1. a bilayer of α-In2Se3-type Al2Se3 (fourfold side up) on α-In2Se3-type Al2Se3 (fourfold side down) in AbBcA CaBbC stacking, sites lettered from the bottom, anions in capitals: HSE06-D3(BJ) on r²SCAN+rVV10 geometries (remark: not checked against measurements; sensitive to the layer spacing, which this method didn't relax) energy relative to AbBcA BcAaB stacking 8.98 meV per unit cell